First-principles data

1. clean Cu(100), full inhibitor layer of aniline (bound by aniline → C6H6N* + ½ H2), 1.01 nm² cell, 3.9 molecules per nm²: RPBE//r2SCAN+rVV10 (remark: r2SCAN+rVV10 missed its lab check on layers' densities and losses) mean energy of reaction per molecule 0.81 eV, reaction energy for re-adsorption of the most weakly bound molecule 0.67 eV
2. the gas-phase dissociative ionization e⁻ + Fe(CO)3(PH3) → Fe(CO)2(PH3)⁺ + CO + 2 e⁻: ωB97M-V//ωB97X-D3(BJ) (remark: not checked against measurements; far from the other functionals; a ground state's spin is unsure) thermodynamic energy threshold E_thr at 0 K 7.31 eV
3. an adlayer of CH3 on N-terminated ε-TaN(10-11), 1.12 nm² cell: RPBE//rev-vdW-DF2 (remark: not checked against measurements; at best metastable in rev-vdW-DF2; a forced packing, past saturation) coverage-averaged adsorption energy at 14.3/nm², per adsorbate, negative when stable -0.12 eV
4. an isolated pair of neutral Na and Cd atoms, lowest electronic state found, relative to the separate atoms: scalar-relativistic CCSD(T) (remark: not checked against measurements) E_int at R = 0.2 Å 9639.1 eV, E_int at R = 0.25 Å 5922.6 eV, E_int at R = 0.3 Å 3893.3 eV, E_int at R = 0.35 Å 2711.8 eV, E_int at R = 0.4 Å 1949.8 eV, E_int at R = 0.45 Å 1411.3 eV
5. gas-phase reaction AlMe2(OCH2CF3) → AlMe2 + OCH2CF3: ωB97M-V//PBE0-D3(BJ) (remark: not checked against measurements) enthalpy of bond dissociation at 298 K 510.1 kJ/mol, G(products) − G(reactants) at 298 K and 1 bar 459 kJ/mol, G(products) − G(reactants) at 500 K and 1 bar 421 kJ/mol, G(products) − G(reactants) at 700 K and 1 bar 383 kJ/mol
6. gas-phase reaction Zr(tBu)(NMe2)3 → ZrH(NMe2)3 + Me2C=CH2: CCSD(T)//PBE0-D3(BJ) (remark: not checked against measurements) ΔH‡_298K for a single step 131.0 kJ/mol
7. amorphous 1:4:1 indium-gallium-zinc oxide, Ga atom (neighbours O at 1.82, 1.87 and 1.91 Å; nearest metal Zn at 2.61 Å; 3.89 Å from the defect) with the most spin in its sphere at an O vacancy holding one H (charge 0; as H on metal; the missing O was bonded to 1 In, 1 Ga and 2 Zn; nearest metals Zn at 1.7 Å, Zn at 1.9 Å, Ga at 2.2 Å, In at 2.4 Å and Ga at 3.5 Å): HSE06 on r2SCAN geometries (remark: not checked against measurements; a learned potential made the glass; this method's Ga and In couplings were 30 to 70% too small in two measured radicals; the isotropic part lacks core polarization; this form is never the stable one in HSE06) isotropic component of the ⁶⁹Ga hyperfine coupling tensor 1792 MHz, ⁶⁹Ga hyperfine tensor principal component with the smallest absolute value 1720 MHz, principal ⁶⁹Ga hyperfine coupling constant of intermediate magnitude 1722 MHz, principal ⁶⁹Ga hyperfine coupling constant of largest magnitude 1935 MHz
8. wurtzite AlN, hydrogen in an interstitial position (H_i), net spin 0 μB at charge +1 and 1 μB at charge 0, in a metastable form at charge +1: r2SCAN (remark: one charge is never the lowest (negative U); this method missed its lab check) trap level Et − Ev (+/0) 3.23 eV, trap depth Ec − Et (+/0) 1.67 eV
9. bare β-Si3N4(0001), band of the Si-N stretch of N bonded to Hf and two Si (mixed with the Hf-N stretch of N bonded to Hf and two Si; skeletal bend at Si bonded to four N; one mode per cell) at the reacting site after the step Hf(NEtMe)4 → Hf(NEtMe)3* + NEtMe*, 1.5 nm² cell: rev-vdW-DF2 (remark: such values missed their lab check in r2SCAN+rVV10; the product may have lower forms; less sure, as it couples to atoms that were held) wave number (harmonic) 737 cm⁻¹
10. the gas-phase reaction BiH2(OMe) → BiH2 + OMe: a collision-limit estimate on PBE0-D3(BJ) (remark: not checked against measurements) upper bound on log10(k∞/s⁻¹) at 200 °C -5.6, upper bound on log10(k∞/s⁻¹) at 300 °C -1.5, upper bound on log10(k∞/s⁻¹) at 400 °C 1.3
11. 3-atom Ru nanocluster on adsorbate-free beta-Mo2N(001), unreacted with the surface: r2SCAN+rVV10 (remark: this method missed its lab check; rests on an intact structure that is metastable against reacting with the surface; the slab's magnetism may be an artefact; the heaped form may be barely stable, or a saddle) energy of the heaped or upright form less the flat-lying form 1.55 eV
12. CH3CC* dissociation to CH2CC* + H* on Ni-terminated δ-Ni2Si(100) (cell axes ordered b < a < c): rev-vdW-DF2 (remark: this method missed its lab check) Ea from the adsorbed reactant 0.87 eV
13. indium gallium oxide (amorphous, 1 In per 2 Ga), O atom (bonded to 1 In and 2 Ga; 3.76 Å from the defect) at interstitial H (charge +1; as a hydroxyl; nearest metals Ga at 2.3 Å, In at 2.5 Å, In at 2.5 Å, Ga at 2.7 Å and Ga at 2.9 Å): HSE06 on r2SCAN geometries (remark: such values missed their lab check; a learned potential made the glass) electric quadrupole coupling constant C_Q of the O-17 nucleus 6.77 MHz
14. bulk GaN (P63mc) in which silicon occupies 2.78% of the nitrogen positions (impurity density 1.2×10²¹ cm⁻³), periodic array of neutral dopants, at the undoped r2SCAN lattice, no spin-orbit coupling: TASK on r2SCAN geometries (remark: not checked against measurements; the valence band edge is ill-defined) computed mean energy of the lowest minority-spin impurity band in the gap (above the valence band edge) 0.85 eV, computed bottom of the lowest minority-spin impurity band in the gap (above the valence band edge) 0.65 eV, computed top of the lowest minority-spin impurity band in the gap (above the valence band edge) 1.49 eV, occupancy f of the lowest minority-spin impurity band (IB) in the gap 94 %, share on Si of the lowest minority-spin impurity band in the gap 22 %, share of the lowest minority-spin intragap impurity band carried by the host atoms adjacent to the Si dopant 29 %
15. diamond cubic Si in Fd-3m, no. 227, hafnium in an interstitial position (Hf_i), net spin 3 μB at charge +1 and 2 μB at charge 0: HSE06 (remark: the spin is unsure; such energies were too low in their lab check) vertical transition energy for radiative electron capture, initial charge state +1 0.20 eV, vertical photoionisation energy for electron release from charge state 0 0.32 eV, vertical photoluminescence energy for hole capture at charge 0 0.82 eV, optical ionization energy (vertical) for hole detrapping from charge +1 0.93 eV
16. the reaction cyclo[CH2CH2CHCHCH]* → CpH* + H* on Ir(111): RPBE//rev-vdW-DF2 Ea from the adsorbed reactant 0.52 eV